First-principles data

formula; space group; case; theory; remark; A_iso(⁶⁹Ga) [MHz]; b(⁶⁹Ga) (axial hf term, A∥ = a + 2b) [MHz]
wurtzite GaN; P63mc; Al on Ga's site next to F on N's site, charge +1, spin 1/2, about Cs symmetry, nucleus: Ga with 3 N at 1.89 to 1.91 Å, 3.4 Å from the atom with the most spin, mean of 2 alike; PBEsol on HSE06 geometries; "this charge is never the stable one; the isotropic part lacks core polarization"; 144; 14.8
monoclinic Ga2O3; -; Mg_Ga-S_O pair, charge 0, spin 1/2, on the O site with 3 Ga at a mean 1.91 Å and the Ga site with 6 O at a mean 2.00 Å, about C1 symmetry, nucleus: Ga with 6 O at 1.92 to 2.07 Å, 3.19 Å from the atom with the most spin; PBEsol on HSE06 geometries; "this charge is never the stable one; the isotropic part lacks core polarization"; -21.9; -0.30